Computed values

Crystal & Case & Theory & Remark & ⁷¹Ga quadrupolar coupling constant C_Q [MHz] & Electric-field-gradient (EFG) asymmetry η \\
\hline
InGaZnO$_{4}$ quenched into the amorphous state at 3 K ps⁻¹ & Ga atom (bonded to 4 O; 3.18 Å from the defect) at an O vacancy holding one H (charge -1; as H on metal; the missing O was bonded to 1 In, 1 Ga and 2 Zn; nearest metals Ga at 1.7 Å, Zn at 1.9 Å, In at 2.4 Å, Zn at 2.5 Å and Ga at 3.5 Å) & r²SCAN & such values missed their lab check; a learned potential made the glass; it may ionize in a larger cell; metals trap two of the electrons, and in HSE06 such forms are almost never as stable as charge +1 & 13.8 & 0.29 \\